{"formula": "interstitial N at the coincidence interface of tetragonal MoSi2(110) with Ti-terminated TiN(111)", "case": "lowest-energy interstitial site, 1 solute per 0.71 nm², 4:9 surface-cell coincidence, twist 0.1°, TiN strain 0.9% and 0.6%", "xc": "r2SCAN", "remark": "not checked against measurements; an idealized interface, with no sites tried inside the TiN", "segregation energy from an interstitial site in bulk MoSi2 (negative if bound) [eV]": -3.84}
{"formula": "e + ZrF4(NH3) → F + ZrF3(NH3)+ + 2e (dissociative ionization, gas phase)", "xc": "B2GP-PLYP-D3(BJ)//ωB97X-D3(BJ)", "remark": "not checked against measurements", "thermochemical threshold energy at 0 K [eV]": 12.75}
{"formula": "gas-phase reaction TaF5 + H2S → TaF4(SH) + HF", "xc": "r2SCAN-D4//PBE0-D3(BJ)", "remark": "not checked against measurements", "reaction enthalpy at 298 K [kJ/mol]": 68.8}
{"formula": "dissociative ionization of gaseous Be(OH)2 to Be(OH)⁺ + OH + 2e⁻ by electron impact", "xc": "r2SCAN-D4//ωB97X-D3(BJ)", "remark": "not checked against measurements", "thermochemical threshold energy at 0 K [eV]": 13.99}